Crystal  Space group  Case  Functional  Remark  Result  observed
InP2N3  #8  -  LAK  -  hole mass (harmonic mean over directions) 0.631 m_e  -
GaAlO3  #155  -3.6% biaxial strain in the (11-20) plane  MACE-MPA-0 (machine-learned potential)  -  energy relative to the unstrained cell 33.36 meV/atom; mean in-plane stress, positive in tension -16.76 GPa  -
ordered W0.25Mo0.75SSe  #6  -2% biaxial strain in the (001) plane  GFN1-xTB (tight binding)  doubtful: it relaxed to a cell whose proportions differ from the given one's by over 8%  electron effective mass 0.98 electron masses  -
Cu2PbP2Cl2  #42  -  DFT (LDA)  doubtful: it includes the strain energy of another functional's geometry  formation energy -0.27 eV per atom  -
B2 Mo0.5W0.5  #221  -  PET-OMat-S (machine-learned potential)  -  bulk modulus 273 GPa  -
Li2WCo3O8  #9  -  PBE+U  -  lattice constant a 5.868 Å; lattice constant b 10.33 Å; lattice constant c 9.778 Å; β of the conventional cell 90.00 °  -
GdAlO3  P3m1  -  PBE+U  -  largest spin moment on one atom 6.991 μB  GdAlO3 (Pnma): ordered moment 6.1 μB (for Gd, below 0.83 of the Néel temperature, neutron diffraction)
Al2BAs3  #156  -  DFT (r2SCAN)  -  volume 19.9 Å³ per atom  -
GeSi5C6  P31m  +0.5% biaxial strain in the (10-10) plane  hybrid DFT (HSE06)  -  calculated smallest direct gap 3.230 eV  -
Fe2CoNi  #10  -  DFT (PBE)  -  magnetic moment 1.84 μB per atom  -
rutile TiO2  P42/mnm  at 5 GPa  DFT (PBE)  -  static dielectric constant 557.9  TiO2 (rutile, P42/mnm) at ambient pressure: static permittivity 100 (298 K)
ReW2O9  #164  -1% uniaxial strain along [11-20]  DFT (LDA)  -  calculated band gap 0.00 eV  -
ordered In0.5Ga0.25Al0.25N  #156  -0.5% biaxial strain in the (0001) plane  GW (G₀W₀@PBEsol)  -  calculated smallest direct gap 1.104 eV  -
LaBiS3  #156  -  PET-OMat-S (machine-learned potential)  -  lowest optical phonon at the zone centre (negative if imaginary) 50.56 cm⁻¹  -
TiSe2 (titanium(IV) selenide)  -  2D form  rSCAN  doubtful  work function 5.48 eV  -
PdAu  #166  +1% biaxial strain in the (0001) plane, other dimensions held  DFT (PBEsol)  -  mean distance to the nearest neighbour 2.816 Å; shortest distance from Au to its first shell of neighbours 2.816 Å; longest distance from Au to its first shell of neighbours 2.846 Å  -